GeSe2S [P3221, No. 154] was studied in r2SCAN, where its heat of formation equals -0.20 eV per atom.